DFT results

crystal, system, theory, remark, "Co 2p3/2 BE (vs. E_F, one-point calibration to experiment) [eV]"
clean Co(0001) surface, "surface Co atom (bonded to H and 9 Co; level with the adsorbate-free surface's top heavy atom; one of 2 alike) beside the adsorbed product of the step H2O → OH* + H* (H2O dissociates at a bond to H), coverage = 1.19/nm2", PBEsol ΔSCF on r2SCAN+rVV10 geometries, "its calibration, in a metal, may not carry over; the product may have lower forms; about the mean of a spin-split line", 778.16